First-principles data

formula	system	method	remark	result
parallel heterobilayer of MgBr₂ on ZrSe₂ with AbC AbC stacking	sites lettered from the bottom, anions in capitals, strained to a common lattice	optB86b-vdW	not checked against measurements; sensitive to the choice of valence shells	interlayer separation measured between the facing planes of atoms 3.162 Å
homogeneous gas reaction in which PtCl₂(CO)₂ and Al(C₂H₅)₃ swap ligands to yield Pt(C₂H₅)Cl(CO)₂ and Al(C₂H₅)₂Cl	-	PBE0-D3(BJ)//ωB97X-D3(BJ)	not checked against measurements	activation enthalpy at 298 K relative to the separated reactants on the singlet surface -14.1 kJ/mol
a-InGaZnO (In:Ga:Zn = 4:1:1)	H atom (neighbours Ga at 1.72 Å (which has 2 O), In at 2.07 Å (5 O), In at 2.34 Å (5 O); nearest O at 2.58 and 2.86 Å) at an O vacancy holding one H (charge 0; as H on metal; the missing O was bonded to 3 In; nearest metals Ga at 2.0 Å, In at 2.3 Å, In at 2.3 Å, In at 2.6 Å and In at 3.7 Å)	HSE06 on r2SCAN geometries	a learned potential made the glass; the structure isn't a minimum in HSE06; it may ionize in a larger cell; this form is never the stable one in HSE06	local s spin magnetization inside the PAW sphere 0.023 electrons
homogeneous gas reaction in which SiF(CH₃)₃ and Al(CH₃)₃ swap ligands to yield Si(CH₃)₄ and Al(CH₃)₂F	-	ωB97X-D3(BJ)	-	entropy of reaction at 298 K and 1 bar -10.1 J/(mol K); ZPE contribution to the enthalpy of reaction 3.9 kJ/mol